Computed values

| Crystal | Space group | Case | Method | Remark | Result |
|---|---|---|---|---|---|
| SnSi5 | Imm2 | -4.5% axial strain along [001] at fixed cross-section | DFT-LDA | - | ΔE vs. the undeformed cell 19.42 meV atom⁻¹; σ (uniaxial, tension positive) -6.341 GPa |
| SiN2 | Pa-3 | +2.4% biaxial strain in the (001) plane, other dimensions held | r2SCAN meta-GGA | - | ΔE vs. the undeformed cell 22.14 meV atom⁻¹; average in-plane normal stress (+ tensile, − compressive) 19.00 GPa |
| Al3N2P | Imm2 | +0.8% (001) biaxial strain | DFT-LDA | - | ΔE vs. the undeformed cell 0.936 meV atom⁻¹; average in-plane normal stress (+ tensile, − compressive) 1.490 GPa |
| ZrGeO4 | Cmmm | -2.25% biaxial strain in the (010) plane | rigid-ion Morse (force field) | - | ΔE vs. the undeformed cell 28.22 meV atom⁻¹; average in-plane normal stress (+ tensile, − compressive) -19.17 GPa |
| InNbO4 | P2/c | +3% shear strain between [100] and [010] | PET-MAD-S 1.6 (machine-learned potential) | - | ΔE vs. the undeformed cell 1.731 meV atom⁻¹; shear stress σ_s 1.602 GPa |
| layered LiNbO2 | - | -3% axial strain along [11-20] at fixed cross-section | PET-OMat-S+D3(BJ) (machine-learned potential) | - | ΔE vs. the undeformed cell 12.43 meV atom⁻¹; σ (uniaxial, tension positive) -14.22 GPa |
| MgZn3O4 | I-42m | +1% axial strain along [100] at fixed cross-section | PET-OMat-S+D3(BJ) (machine-learned potential) | - | ΔE vs. the undeformed cell 0.615 meV atom⁻¹; σ (uniaxial, tension positive) 1.600 GPa |
| Y2H2SeS3 | Pm | uniaxial strain ∥ [010]: -0.75% | r2SCAN+D3(BJ) | - | ΔE vs. the undeformed cell 0.295 meV atom⁻¹; σ (uniaxial, tension positive) -0.592 GPa |
| AgAlSe2 | P3m1 | -1% (0001) biaxial strain | PET-OMat-S (machine-learned potential) | - | ΔE vs. the undeformed cell 1.532 meV atom⁻¹; average in-plane normal stress (+ tensile, − compressive) -1.134 GPa |
| GaAl3As3Sb | P3m1 | +1.2% biaxial strain in the (0001) plane | GGA-PBEsol | - | ΔE vs. the undeformed cell 3.094 meV atom⁻¹; average in-plane normal stress (+ tensile, − compressive) 1.668 GPa |
| Ta3Pd2 | I4/mmm | +1% (001) biaxial strain | HSE06 hybrid DFT | doubtful | ΔE vs. the undeformed cell 3.158 meV atom⁻¹ |
| Ca6ZrSe8 | Fm-3m | -1.2% (111) biaxial strain | r2SCAN meta-GGA | - | ΔE vs. the undeformed cell 2.237 meV atom⁻¹; average in-plane normal stress (+ tensile, − compressive) -1.115 GPa |
| AuSiAs | R3m | uniaxial strain ∥ [11-20]: -3% | r2SCAN meta-GGA | - | ΔE vs. the undeformed cell 7.029 meV atom⁻¹; σ (uniaxial, tension positive) -3.411 GPa |
| CeSnO4 | P4/mmm | -4.5% (001) biaxial strain | rev-vdW-DF2 | - | ΔE vs. the undeformed cell 67.73 meV atom⁻¹; average in-plane normal stress (+ tensile, − compressive) -20.15 GPa |
| In4GaP2Sb3 | R3m | +1% biaxial strain in the (0001) plane | r2SCAN meta-GGA | - | ΔE vs. the undeformed cell 2.047 meV atom⁻¹; average in-plane normal stress (+ tensile, − compressive) 1.060 GPa |
| θ-Al2O3 | C2/m | +2.4% uniaxial strain along [100], other dimensions held | GGA-PBEsol | - | ΔE vs. the undeformed cell 4.159 meV atom⁻¹; σ (uniaxial, tension positive) 6.292 GPa |
| Ge2Sn3 | R3m | +4.5% (0001) biaxial strain | GGA-PBEsol | - | ΔE vs. the undeformed cell 36.64 meV atom⁻¹; average in-plane normal stress (+ tensile, − compressive) 4.095 GPa |
| KInO2 | P63/mmc | +2% (11-20) biaxial strain | MACE-MPA-0 (machine-learned potential) | - | ΔE vs. the undeformed cell 5.714 meV atom⁻¹; average in-plane normal stress (+ tensile, − compressive) 2.931 GPa |
| In4As2PSb | I-4 | +2% biaxial strain in the (001) plane, other dimensions held | GGA-PBEsol | - | ΔE vs. the undeformed cell 8.175 meV atom⁻¹; average in-plane normal stress (+ tensile, − compressive) 2.168 GPa |
| ZnCdGa4O8 | C2/m | applied [001]–[010] shear of +2.4% | MACE-MPA-0 (machine-learned potential) | - | ΔE vs. the undeformed cell 0.955 meV atom⁻¹; shear stress σ_s 1.126 GPa |
| half-Heusler LiZnAs | F-43m | +2% uniaxial strain along [110] | WC | - | ΔE vs. the undeformed cell 2.046 meV atom⁻¹; σ (uniaxial, tension positive) 2.041 GPa |
| Pd3Au | I4/mmm | -1.5% (100) biaxial strain | PET-OMat-S (machine-learned potential) | - | ΔE vs. the undeformed cell 2.108 meV atom⁻¹; average in-plane normal stress (+ tensile, − compressive) -1.530 GPa |
| LuScAs2O8 | I-4m2 | +4.5% shear strain between [001] and [100] | DFT-LDA | - | ΔE vs. the undeformed cell 5.840 meV atom⁻¹; shear stress σ_s 3.511 GPa |
| Ba3Ti2O7 | Fmm2 | -2.25% axial strain along [010] at fixed cross-section | SevenNet-0 (machine-learned potential) | - | ΔE vs. the undeformed cell 4.583 meV atom⁻¹; σ (uniaxial, tension positive) -4.631 GPa |